[DFT-PBEsol] NiCoSi2 [P4/mmm], under biaxial strain of -3.6% in the (100) plane, other dimensions fixed: lowest q = 0 optical phonon frequency ν_opt (minus sign if imaginary) = 155.5 cm^-1
[DFT-PBE] Cs2TaNbO6 [Pmm2]: lowest q = 0 optical phonon frequency ν_opt (minus sign if imaginary) = 55.64 cm^-1, ε∞ (isotropic average) = 3.994, directionally averaged long-wavelength refractive index = 1.998
[PET-OMat-S (machine-learned potential)] Pd4MnMgLi2 [R-3m]: lowest q = 0 optical phonon frequency ν_opt (minus sign if imaginary) = 77.30 cm^-1
[DFT-PBE] Sn2AuIn [Fm-3m]: lowest q = 0 optical phonon frequency ν_opt (minus sign if imaginary) = 38.71 cm^-1
[PET-OMAD-S (machine-learned potential)] GaN, 2D sheet: lowest q = 0 optical phonon frequency ν_opt (minus sign if imaginary) = 272.4 cm^-1
[rev-vdW-DF2] omega-Zr [P6/mmm]: lowest q = 0 optical phonon frequency ν_opt (minus sign if imaginary) = 59.00 cm^-1
[DFT (LDA)] NiPtMn2 [Pmmm], (001) plane strained biaxially by +0.5% (remark: doubtful): lowest q = 0 optical phonon frequency ν_opt (minus sign if imaginary) = 119.1 cm^-1
[vdW-DF-C09] 2H-TaS2: lowest q = 0 optical phonon frequency ν_opt (minus sign if imaginary) = 24.34 cm^-1
[DFT-r2SCAN] FeB2 [Pnma]: lowest q = 0 optical phonon frequency ν_opt (minus sign if imaginary) = 248.0 cm^-1
[PET-OMat-S (machine-learned potential)] Y2Co2AlAs [P4mm]: lowest q = 0 optical phonon frequency ν_opt (minus sign if imaginary) = 115.7 cm^-1
[GFN1-xTB (tight binding)] C7Si5 [C2]: lowest q = 0 optical phonon frequency ν_opt (minus sign if imaginary) = 250.6 cm^-1
[MACE-MPA-0 (machine-learned potential)] C15 Zn2Zr [Fd-3m]: lowest q = 0 optical phonon frequency ν_opt (minus sign if imaginary) = 92.84 cm^-1
[DFT-PBEsol] AuNa [Fd-3m], in the NaIn lattice: lowest q = 0 optical phonon frequency ν_opt (minus sign if imaginary) = 10.84 cm^-1
[PET-OMat-S (machine-learned potential)] VZrO4 [P-4m2]: lowest q = 0 optical phonon frequency ν_opt (minus sign if imaginary) = -85.73 cm^-1
[PET-OMat-S (machine-learned potential)] Co2ReNbP2 [Pmn21]: lowest q = 0 optical phonon frequency ν_opt (minus sign if imaginary) = 102.2 cm^-1
[PET-MAD-S 1.6 (machine-learned potential)] InPt2YSb [P4/nmm]: lowest q = 0 optical phonon frequency ν_opt (minus sign if imaginary) = -42.23 cm^-1
[DFT-r2SCAN] CrNaSe2 [R-3m]: lowest q = 0 optical phonon frequency ν_opt (minus sign if imaginary) = 132.6 cm^-1
[GFN1-xTB (tight binding)] wurtzite GaP [P63mc], uniaxial strain ε = +1% along [11-20]: lowest q = 0 optical phonon frequency ν_opt (minus sign if imaginary) = 71.97 cm^-1
[DFT-PBEsol] SnTiSr2O6 [P4/mmm], P = 9 GPa: lowest q = 0 optical phonon frequency ν_opt (minus sign if imaginary) = -137.7 cm^-1
[DFT-PBEsol] Al3ScN4 [P3m1], P = 4 GPa: lowest q = 0 optical phonon frequency ν_opt (minus sign if imaginary) = 118.1 cm^-1, ε∞ (isotropic average) = 5.306, directionally averaged long-wavelength refractive index = 2.304, refractive index difference ne − no = -0.007
[PET-MAD-S 1.6+D3(BJ) (machine-learned potential)] ZrTiS4 [P3m1], uniaxial strain ε = +0.75% along [11-20]: lowest q = 0 optical phonon frequency ν_opt (minus sign if imaginary) = 23.57 cm^-1
[PET-OMAD-S (machine-learned potential)] HfVMoC2 [R3m]: lowest q = 0 optical phonon frequency ν_opt (minus sign if imaginary) = 99.20 cm^-1
[DFT-PBEsol] KTlIn2C2 [P-6m2]: lowest q = 0 optical phonon frequency ν_opt (minus sign if imaginary) = 33.27 cm^-1
[DFT-PBEsol] TiScN2 [P4/mmm], P = 10 GPa: lowest q = 0 optical phonon frequency ν_opt (minus sign if imaginary) = 294.6 cm^-1